Simulation summary

Q: What does r2SCAN give for H_i close to the Si(111)–SiO2 boundary (5.3 Å from interface 2 in a-SiO2, bonded to 1 O for q = +1 and to 1 Si for q = -1) (remark: one site in one model; the same calculation in HSE06 missed its lab check)?
A: The U_eff (q = 0) is -0.68 eV.

Task: estimate the one-shot HSE06 on r2SCAN+rVV10 orbitals and geometries result for a free-standing ZrO2 slab (parent phase: monoclinic P21/c, orientation: (010), cation layers: 6) (2 HF adsorbed on each surface per 27 Å² cell) (remark: this method missed its lab check; sensitive to the arrangement of H; the k-mesh can miss a band edge).
Answer: ionisation potential from the bulk valence band maximum averaged over the two faces 8.34 eV

Q: What does HSE06 ΔSCF on r2SCAN+rVV10 geometries give for a C atom (in a molecule with no bond to the surface; bonded to 3 H and C) of intact adsorbed Si(nPr)Cl3 on a-SiO2 (4.1 OH/nm²) (θ = 0.69 nm⁻²) (remark: its lab check passed, but had no case like this; one small patch, and a learned potential made the glass; the surface is metastable, as it has a lower form)?
A: The C 1s binding energy (referenced to the vacuum level of the adsorbate-free surface, calibrated to one measured line) is 289.50 eV.

Q: What does RPBE//rev-vdW-DF2 give for adsorbed CH3NC(CH3)(O)NCH3 on Cu(111) (remark: the same calculation in rev-vdW-DF2 missed its lab check)?
A: The formation energy with CH4(g), NH3(g), H2O(g) and H2(g) as reference species is 8.26 eV.

Q: What does RPBE-D3//r2SCAN+rVV10 give for ZnEt2 adsorbed on bare GaAs(110) (coverage 0.74 per nm², reacted: split into ZnC2H5 (on As) and C2H5 (on Ga), 1 Zn-C bond opened) (remark: the same calculation in r2SCAN+rVV10 missed its lab check; other products may be lower)?
A: The energy change on reactive adsorption of the gas-phase molecule (negative if exothermic) is -1.42 eV.

Task: estimate the r2SCAN result for an In atom (bonded to 5 O at 2.06 to 2.28 Å) in amorphous In-Ga-Zn oxide (In:Ga:Zn = 2:1:1) (defect-free, quenched sample 2) (remark: such values missed their lab check, which had only other elements; a learned potential made the glass).
Answer: ¹¹⁵In quadrupole coupling C_Q (eQV_zz/h) 180 MHz and asymmetry parameter η of the electric field gradient tensor 0.78

Q: What does harmonic transition-state theory on optB88-vdW//rev-vdW-DF2 give for the reaction Ni(Cp)* → Ni(cyclo[CCHCHCHCH])* + H* on Al/Ni-terminated NiAl(110) (remark: the same calculation in rev-vdW-DF2 missed its lab check on barriers)?
A: The log10 k_fwd (s⁻¹) at 200 °C is -6.9, the log10 k_fwd (s⁻¹) at 300 °C is -3.5, the log10 k_fwd (s⁻¹) at 400 °C is -1.1 and the log10(k_rev/s⁻¹) at 300 °C, per site at unit coverages is 5.4.

Q: What does r2SCAN give for a Ga atom (bonded to 4 O; 3.24 Å from the defect) at an O vacancy (charge 0; the missing O was bonded to 3 In and 1 Zn; nearest metals Zn at 1.6 Å, In at 2.0 Å, In at 2.3 Å, In at 2.5 Å and Zn at 3.0 Å) in InGaZnO4 in the amorphous phase (remark: such values missed their lab check; a learned potential made the glass)?
A: The ⁷¹Ga C_Q is -18.3 MHz and the asymmetry parameter η of the electric field gradient tensor is 0.41.

Q: What does HSE06 give for substitutional Cd on the Hf site in monoclinic HfO2 (M_tot = 0 μ_B at q = 0, M_tot = 1 μ_B at q = -1) (remark: a lower electronic state was found; one charge is never the lowest (negative U); from an extrapolated curve; such values missed their lab check)?
A: The Franck–Condon relaxation energy in charge state -1 after a vertical transition from charge state 0 is 4.28 eV.

Q: What does r2SCAN give for atomically smooth, adsorbate-free Pd-terminated Pd2Si(11-20) with the Fe2P structure (as-cut d12 = 0.69 Å, second layer (Si), 1x1 surface unit cell) (remark: not checked against measurements)?
A: The interband reflection fraction for electrons is 0.24.

Q: What does PBEsol + non-self-consistent spin-orbit coupling on rescaled r2SCAN geometries give for a free-standing 0.45 nm diameter [110] nanowire of Nb in Im-3m (4 atoms per repeat, 300 K, current along the wire) (remark: not checked against measurements; the k-mesh may miscount a channel; run without spin, though it may be magnetic)?
A: The ballistic conductance is 5.77 G₀, the conductance per unit cross-section in the ballistic limit is 2.93 ×10¹⁵ S/m², the ballistic conductance per unit area normalised by its bulk value is 1.53 and the conductivity normalised by its bulk value at the same constant τ is 1.32.

Task: estimate the ωB97M-V/SMD//B3LYP-D4 result for the first transition state in the aqueous oxidation of the Si-Si bond of SiH(SiH3)2-SiH3 (a cluster model of silicon) by H2O2 (3 further explicit waters, etchant at 1 mol/L, multistep oxidation; at this point: Si-O forms and 2 H transfers).
Answer: Wiberg bond order (WBO) of the silicon–silicon bond to the leaving group 0.94, intrinsic atomic orbital partial charge on the central silicon atom -0.03 e and net atomic charge of the leaving Si from IAO population analysis 0.50 e

Task: estimate the ωB97M-V/C-PCM//B3LYP-D4 result for the cleavage of the SiF-Si bond beneath the dimer of the H-capped Si9 cage model of Si(100) by HF2⁻ in water (explicit solvation by 3 further H2O, 1 mol dm⁻³ etchant, associative mechanism as an alternative to the lowest route found) (remark: this method missed its lab check; rough, as a constrained structure stands in for a saddle).
Answer: Gibbs free energy of activation ΔG‡ at 25 °C for the greatest climb from the reactants or any previously reached minimum 72.3 kJ mol⁻¹

Task: estimate the PBEsol result for Cl_{i} migration in 4H-SiC (path: the lowest for long-range travel within one plane, charge +1) (remark: not checked against measurements).
Answer: lowest eigenvalue of the saddle-point elastic dipole tensor relative to the orientation-averaged ground state (positive for lattice expansion) -18.3 eV, intermediate principal component of the activation elastic dipole, saddle point minus orientation-averaged ground state (positive if it expands the crystal) 4.0 eV and ΔP_max, largest principal elastic dipole of the transition state after subtracting the orientation-averaged ground-state dipole (positive for dilatation of the crystal) 23.4 eV

Q: What does r2SCAN give for an O vacancy near the interface of a SiO2 layer on the polar faces of GaN (3.0 Å into the amorphous SiO2 from interface 1, the Ga face, (0001), of GaN against SiO2, total charge 0, reaction: Si-Si + H2 → Si-H + H-Si) (remark: one path at one site in one model; may include a change elsewhere in the stack; only H's modes are counted; not checked against measurements)?
A: The zero-point vibrational energy (ZPVE) correction to the forward barrier height, with H is 0.043 eV, the zero-point energy correction to the forward activation energy, with deuterium is 0.030 eV, the change in reverse barrier height due to zero-point energy, H case is -0.101 eV, the ΔE_ZPE,rev (D) is -0.071 eV, the change in reaction energy due to zero-point energy, for hydrogen is 0.143 eV and the ZPE(final state) − ZPE(initial state), D isotope is 0.101 eV.

Task: estimate the r2SCAN result for V_Al-V_Zr divacancy in Al3Zr in I4/mmm (Strukturbericht D0_23) (remark: this method missed its lab check on diffusion in compounds).
Answer: effective E_f of the defect in stoichiometric material at 300 °C 3.06 eV

Q: What does r2SCAN-D4//ωB97X-D3(BJ) give for dissociative ionization of gaseous Si(CF3)Cl3 by electron impact to give SiCl3 + CF3⁺ + 2 e⁻ (remark: not checked against measurements)?
A: The 0 K thermochemical threshold energy is 12.41 eV.

Task: estimate the HSE06 on r2SCAN geometries result for an O atom (bonded to 2 In and 2 Ga at 1.89 to 2.25 Å) in In-Ga-Zn oxide (amorphous, 1:4:1 metal atomic ratio) (quenched, defect-free, sample ID 2) (remark: such values missed their lab check; a learned potential made the glass).
Answer: ¹⁷O quadrupole coupling constant (C_Q) 1.70 MHz

Task: estimate the DD-r2SCAN result for a vacancy of Ge in zinc-blende SiGe in F-43m (an ordered alloy, net spin 1 μB at charge -1 and 2 μB at charge -2) (remark: the same atoms are lower as another defect; the spin is unsure; from an extrapolated curve; such barriers missed their lab check, and real ones can be far lower).
Answer: classical hole-capture energy barrier from the crossing of the configuration-coordinate curves, initial charge -2 0.76 eV

Task: estimate the r2SCAN+rVV10 result for 6-atom Ir nucleus on a Co(0001) substrate (putative global minimum, unreacted with the surface) (remark: this method missed its lab check; a larger cell may hold a lower, longer shape; rests on an intact structure that is metastable against reacting with the surface).
Answer: reaction energy for dissociation into adsorbed fragments of 4 and 2 atoms 1.96 eV

Q: What does PBEsol ΔSCF on r2SCAN+rVV10 geometries give for a surface Ni atom (bonded to 4 Si, and to S of the adsorbate; 0.2 Å above the adsorbate-free surface's top heavy atom; one of 2 alike) beside intact adsorbed H2S on clean NiSi(010) surface (indexed in Pnma with b as the shortest axis) (θ = 0.89 nm⁻²) (remark: its lab check passed, but had no case like this; the thin slab distorts; the surface is metastable, as it has a lower form; at best metastable, as a reacted form is lower; a bond of the surface opens)?
A: The ΔBE(Ni 2p3/2) vs. the substrate peak is -0.73 eV.

Q: What does scalar-relativistic PBE0 give for an isolated pair of neutral O and Ta atoms (lowest electronic state found, relative to the separate atoms) (remark: not checked against measurements; lacks spin-orbit coupling, which matters here)?
A: The two-body interaction energy at 0.8 Å separation is 142.8 eV, the two-body interaction energy at 0.9 Å separation is 79.25 eV, the two-body interaction energy at 1 Å separation is 43.13 eV, the two-body interaction energy at 1.1 Å separation is 21.83 eV, the two-body interaction energy at 1.2 Å separation is 8.644 eV and the two-body interaction energy at 1.3 Å separation is 0.577 eV.

Q: What does HSE06 ΔSCF on r2SCAN+rVV10 geometries give for a C atom (in C7H13N2Zr; bonded to 3 H and N; one of 2 alike) of the adsorbed product of the step N-Zr(C5H5)(NMe2)2* + NH3 → N-Zr(C5H5)(NH2)(NMe2)* + HNMe2 (earlier: ZrCp(NMe2)3 binds at N-H and loses NMe2 as HNMe2) on (0001)-oriented β-Si3N4 with surface concentrations of 6.0 × 10¹⁴ NH2/cm² and 6.0 × 10¹⁴ NH/cm² (θ = 0.67 nm⁻²) (remark: its lab check passed, but had no case like this; the product may have lower forms)?
A: The C 1s binding energy (referenced to the vacuum level of the adsorbate-free surface, calibrated to one measured line) is 289.73 eV.

Task: estimate the r2SCAN+rVV10 result for atomic arsenic adsorbed on a freestanding monolayer of gray arsenic (remark: depends on the cell's size; not checked against measurements).
Answer: formation energy for q = 0 with μ_As = E(bulk As) 1.60 eV and formation energy when neutral (with As from the monolayer itself) 1.51 eV